{"formula": "trigonal Ta4V6PbSi", "sg": "P-3m1, no. 164", "case": "same cell size and shape as Ta4V6GeSi", "xc": "GGA-PBEsol", "DOS within ~0.4 eV of E_F [states/eV per atom]": 0.965}
{"formula": "monoclinic ZrMo2SnSe8", "sg": "P2/m, no. 10", "case": "under 4 GPa pressure", "xc": "r²SCAN", "DOS within ~0.4 eV of E_F [states/eV per atom]": 0.363}